Calculated properties

cubic gallium antimonide, biaxially strained by +2.4% in the (111) plane, cell otherwise fixed
functional: PET-OMat-S (machine-learned potential)
energy relative to the unstrained structure: 11.22 meV per atom
average in-plane normal stress (+ tensile, − compressive): 2.299 GPa

Ca$_{3}$GaO (Pm$\bar{3}$m, #221), biaxial ε$_{∥}$ = -0.8%, (001) plane
functional: PBEsol
remark: doubtful: the k-mesh, or the interpolation on it, may be too coarse
energy relative to the unstrained structure: 0.936 meV per atom
average in-plane normal stress (+ tensile, − compressive): -0.770 GPa